{"formula": "(001) BiSc4Te3 surface", "sg": "I4/mmm, No. 139", "xc": "r2SCAN+rVV10", "surface energy [J/m²]": 0.52}
{"formula": "(111) Ba2Ca3B2C3N4 surface", "sg": "Fmmm, No. 69", "xc": "DFT-r2SCAN", "remark": "may be polar", "surface energy [J/m²]": 1.15}
{"formula": "Fr3WAsSe3", "sg": "Pnma", "case": "(021) surface", "xc": "DFT-r2SCAN", "surface energy [J/m²]": 0.19}
{"formula": "(110) Na2GaAlTe4 surface", "sg": "I-42m, No. 121", "xc": "r2SCAN+rVV10", "remark": "may be polar", "surface energy [J/m²]": 0.73}
{"formula": "(311) Sc2ZrGe3 surface", "sg": "Cmcm, No. 63", "xc": "DFT-r2SCAN", "surface energy [J/m²]": 1.16}
{"formula": "(0001) Li5Mo7Si4N18 surface", "sg": "P3m1, No. 156", "xc": "DFT-r2SCAN", "surface energy [J/m²]": 0.04}
{"formula": "(112) CuMgInTe3 surface", "sg": "Cm, No. 8", "xc": "r2SCAN+rVV10", "surface energy [J/m²]": 0.48}
{"formula": "WO2", "sg": "P42/mnm", "case": "(110) surface", "xc": "r2SCAN+U", "surface energy [J/m²]": 1.46}
{"formula": "(010) Ba2Sr6Hf2Sn2O14SeS surface", "sg": "C2, No. 5", "xc": "DFT-r2SCAN", "surface energy [J/m²]": 1.06}
{"formula": "(02-21) Y2OsIr3 surface", "sg": "R-3m, No. 166", "xc": "DFT-r2SCAN", "surface energy [J/m²]": 2.15}
{"formula": "Ge3Si5B20", "sg": "P1", "case": "(110) surface", "xc": "DFT-r2SCAN", "remark": "may be polar", "surface energy [J/m²]": 2.32}
{"formula": "(101) Ag8PbMg16ZnGa6S32 surface", "sg": "P-42m, No. 111", "xc": "DFT-r2SCAN", "remark": "may be polar", "surface energy [J/m²]": 0.60}
{"formula": "(01-15) Sr3Ge2Te6 surface", "sg": "R-3c, No. 167", "xc": "DFT-r2SCAN", "surface energy [J/m²]": 0.27}
{"formula": "(113) Y2Pd5Si2 surface", "sg": "P4/mmm, No. 123", "xc": "DFT-r2SCAN", "surface energy [J/m²]": 1.45}
{"formula": "(2-1-11) Cu2Mg8S9 surface", "sg": "P-31m, No. 162", "xc": "r2SCAN+rVV10", "surface energy [J/m²]": 0.78}
{"formula": "(001) CaGeOSe2 surface", "sg": "P212121, No. 19", "xc": "r2SCAN+rVV10", "surface energy [J/m²]": 0.54}
{"formula": "(100) alpha-SnS surface", "sg": "Pnma, No. 62", "xc": "DFT-r2SCAN", "surface energy [J/m²]": 0.13}
{"formula": "Nb2O5", "sg": "Pmmn", "case": "(110) surface", "xc": "r2SCAN+rVV10", "surface energy [J/m²]": 0.87}
{"formula": "(102) chalcopyrite Ga0.5Al0.5N surface", "xc": "r2SCAN+rVV10", "surface energy [J/m²]": 2.50}
{"formula": "V2C", "sg": "P-31m", "case": "(11-21) surface", "xc": "DFT-r2SCAN", "surface energy [J/m²]": 2.92}
{"formula": "(101) Cu2NiSi surface", "sg": "Cmce, No. 64", "case": "NM calculation", "xc": "DFT-r2SCAN", "surface energy [J/m²]": 1.59}
{"formula": "(011) PbPtCl4 surface", "sg": "Cmc21, No. 36", "xc": "DFT-r2SCAN", "remark": "may be polar", "surface energy [J/m²]": 0.16}
{"formula": "(100) AlBF6 surface", "sg": "Fm-3m, No. 225", "xc": "DFT-r2SCAN", "remark": "perhaps lowered by a distortion", "surface energy [J/m²]": 0.27}
{"formula": "BaNi3O7", "sg": "R-3", "case": "(3-2-18) surface, no spin", "xc": "r2SCAN+U", "surface energy [J/m²]": 1.10}
{"formula": "MgCl2", "sg": "P42/mnm", "case": "(210) surface", "xc": "DFT-r2SCAN", "surface energy [J/m²]": 0.29}
{"formula": "(100) ordered Mg0.5Hg0.5S surface", "sg": "I-42d, No. 122", "xc": "DFT-r2SCAN", "remark": "perhaps lowered by a distortion", "surface energy [J/m²]": 0.50}
{"formula": "(101) Ba5Bi2O2 surface", "sg": "P4/mmm, No. 123", "xc": "r2SCAN+rVV10", "surface energy [J/m²]": 0.60}
{"formula": "(111) Sr5Ge2 surface", "sg": "C2/c, No. 15", "xc": "DFT-r2SCAN", "surface energy [J/m²]": 0.52}
{"formula": "(010) AlTeAt surface", "sg": "Pnma, No. 62", "xc": "DFT-r2SCAN", "surface energy [J/m²]": 0.04}
{"formula": "Li13InNb14O28", "sg": "P3", "case": "(10-11) surface", "xc": "DFT-r2SCAN", "remark": "may be polar", "surface energy [J/m²]": 1.49}
{"formula": "(301) BaVO3Cl surface", "sg": "Pnma, No. 62", "xc": "DFT-r2SCAN", "surface energy [J/m²]": 0.47}
{"formula": "(110) NaSr2SbTe surface", "sg": "P4/nmm, No. 129", "xc": "r2SCAN+rVV10", "surface energy [J/m²]": 0.50}